Au2CuSnTe4 (I-42m, No. 121), neutral H_i defect, 32-site supercell, all Δμ = 0 relative to the elemental phases
functional: WC
remark: doubtful: it includes the strain energy of another functional's geometry
defect formation enthalpy ΔHf: 0.29 eV

Mg2Pd3As2 (C2/m), neutral As vacancy, 28-atom cell, from the pure elements
functional: DFT-r2SCAN
defect formation enthalpy ΔHf: 1.31 eV

FeCo2Pt (P4mm), neutral Fe vacancy, 32-atom cell, from the pure elements
functional: DFT-PBEsol
defect formation enthalpy ΔHf: 1.92 eV

LaMn4Se8 (R-3m), neutral Se vacancy (site 1 of 2), 26-atom cell, from the pure elements
functional: MACE-MPA-0 (machine-learned potential)
defect formation enthalpy ΔHf: 0.96 eV

Sr6N2OF3 (C2/m, No. 12), neutral N_i defect, 36-site supercell, all Δμ = 0 relative to the elemental phases
functional: DFT-HSE06
remark: doubtful: it includes the strain energy of another functional's geometry
defect formation enthalpy ΔHf: -3.68 eV

Ti5Ir6Zn (C2/m, No. 12), neutral Zn_Ir defect (next to 4 Ir, 6 Ti and 2 Zn), 24-site supercell, all Δμ = 0 relative to the elemental phases
functional: SevenNet-l3i5 (machine-learned potential)
defect formation enthalpy ΔHf: 1.37 eV

PtNiPb2O6 (R3), neutral O vacancy (site 2 of 2), 40-atom cell, from the pure elements
functional: DFT-PBEsol
remark: not the ground state; doubtful
defect formation enthalpy ΔHf: 1.59 eV

Ta2NbV3N6 (P-6), neutral V vacancy (3-fold site), 36-atom cell, from the pure elements
functional: DFT-PBEsol
defect formation enthalpy ΔHf: 4.26 eV

Ta3Nb8 (C2/m, No. 12), neutral V_Nb defect (next to 7 Nb and 1 Ta), supercell of 33 atoms, under tantalum-rich conditions
functional: DFT-HSE06
remark: doubtful: it includes the strain energy of another functional's geometry
defect formation enthalpy ΔHf: 3.06 eV

Sc3HfSn2C2 (P3m1, No. 156), neutral V_C defect (next to 3 Hf and 3 Sc), 32-site supercell, all Δμ = 0 relative to the elemental phases
functional: PET-OMat-S (machine-learned potential)
defect formation enthalpy ΔHf: 2.78 eV

SrAuZn11 (P-1, No. 2), neutral V_Zn defect (next to 10 Zn), 26-site supercell, all Δμ = 0 relative to the elemental phases
functional: DFT-PBEsol
defect formation enthalpy ΔHf: 0.81 eV

SrAuAs (P-6m2), neutral Au vacancy (site 2 of 2), 36-atom cell, from the pure elements
functional: DFT-PBEsol
defect formation enthalpy ΔHf: 0.75 eV

D019 Ni3Al, neutral V_Ni defect, supercell of 24 atoms, under nickel-rich conditions
functional: DFT (LDA)
remark: doubtful: it includes the strain energy of another functional's geometry
defect formation enthalpy ΔHf: 1.88 eV

Hf3TiC2N2 (C2/m, No. 12), neutral V_Hf defect (site 3 of 4), 48-site supercell, all Δμ = 0 relative to the elemental phases
functional: DFT-PBEsol
defect formation enthalpy ΔHf: 3.31 eV

V4ZnC2S (P-6m2), neutral C-on-S antisite, 32-atom cell, from the pure elements
functional: BEEF-vdW
defect formation enthalpy ΔHf: 1.22 eV

Y8Sb3PTe4 (R-3m, No. 166), neutral Sb_Y defect (next to 3 Sb and 3 Te), 32-site supercell, all Δμ = 0 relative to the elemental phases
functional: r2SCAN+D3(BJ)+SOC
remark: doubtful: it includes the strain energy of another functional's geometry
defect formation enthalpy ΔHf: 3.67 eV

Hf3Zr3ZnBi2 (P31m, No. 157), neutral Hf_Bi defect, 27-site supercell, all Δμ = 0 relative to the elemental phases
functional: PET-OMat-S (machine-learned potential)
defect formation enthalpy ΔHf: 2.13 eV

V3Cu (Pm-3n, No. 223), neutral Vac_Cu defect, supercell of 32 atoms, under vanadium-rich conditions
functional: DFT-PBEsol
defect formation enthalpy ΔHf: 2.88 eV

Co3Ni3Si4 (Pmm2), neutral Si vacancy (site 2 of 4), 30-atom cell, from the pure elements
functional: DFT-r2SCAN
defect formation enthalpy ΔHf: 2.47 eV

Cs2SnHgBr6 (Fm-3m, No. 225), neutral Sn_i defect, 40-site supercell, all Δμ = 0 relative to the elemental phases
functional: DFT-PBEsol
remark: doubtful
defect formation enthalpy ΔHf: 1.56 eV

cubic CsCdCl3 (Pm-3m, No. 221), neutral H_i defect, 35-site supercell, all Δμ = 0 relative to the elemental phases
functional: TM
remark: doubtful: it includes the strain energy of another functional's geometry
defect formation enthalpy ΔHf: 1.94 eV

Ta3Nb2C2N3 (P3m1), neutral C-on-N antisite (next to 6 Nb), 40-atom cell, from the pure elements
functional: r2SCAN+SOC
defect formation enthalpy ΔHf: 2.18 eV

HfMoCr4 (F-43m, No. 216), neutral V_Mo defect, 24-site supercell, all Δμ = 0 relative to the elemental phases
functional: DFT-PBEsol
defect formation enthalpy ΔHf: 4.35 eV

In3Ga5N8 (Cm), neutral N vacancy (site 4 of 6), 32-atom cell, from the pure elements
functional: MACE-MPA-0 (machine-learned potential)
defect formation enthalpy ΔHf: 1.95 eV